{"compound": "Mg4SnSe2Te3", "space_group": "R3m", "method": "r2SCAN", "remark": "without LO-TO splitting", "highest zone-center phonon [cm⁻¹]": 291}
{"compound": "hexagonal Al₃NP₂", "space_group": "P6₃mc", "system": "2.5 GPa", "method": "PBEsol", "remark": "without LO-TO splitting", "highest zone-center phonon [cm⁻¹]": 724}